Computed values

1. CdHgS2 (space group I-42d): HISS calculated minimum direct energy gap 1.639 eV